First-principles data

- K2PdS2, (100) film, about 9 Å thick, with Rb for the outermost K: HSE12s (remark: doubtful: this k-mesh is coarse for a metal) workfunction 2.2 eV